formula; space group; case; theory; remark; computed largest gap near EF [eV]; computed energy of the lowest unoccupied state relative to the highest occupied state [eV]
monoclinic Y6ScInN8; P2/m; neutral Sc_i, calculated in a cell of 32 atoms; revTPSS; -; 0.746; 0.000
tetragonal KNaSmNbO5; P4/nmm; neutral Na_K, calculated in a cell of 36 atoms; r2SCAN; doubtful: the cells may be in different spin or electronic states, so their differences needn't come from the stated change; 1.380; 0.015